DFT results

When AlY3Se2 [Immm, No. 71] is calculated with LDA (remark: without LO-TO splitting), the top optical phonon is 309 cm-1.

When Y2Sb [P4/nmm, No. 129] is calculated with PBEsol (remark: without LO-TO splitting), the top optical phonon is 184 cm-1.

We ran PBEsol on K6AsBi [P-6m2, No. 187] (remark: without LO-TO splitting) and found that its top optical phonon is 138 cm-1.

We ran PBEsol on V2Hf2C3 [C2/m, No. 12] (remark: without LO-TO splitting) and found that its top optical phonon is 720 cm-1.

We ran EAM (force field) on Ag3Pt2 [I4/mmm, No. 139] (remark: without LO-TO splitting) and found that its top optical phonon is 183 cm-1.

We ran PET-MAD-S 1.6 (machine-learned potential) on Ir3Ti [P6_3/mmc, No. 194] (remark: without LO-TO splitting) and found that its top optical phonon is 231 cm-1.

When Pd2TeSe2S [P21] is calculated with PBEsol (remark: without LO-TO splitting), the top optical phonon is 341 cm-1.

We ran rVV10 on Sn4GeSe10 [C2/m, No. 12] (remark: without LO-TO splitting) and found that its top optical phonon is 227 cm-1.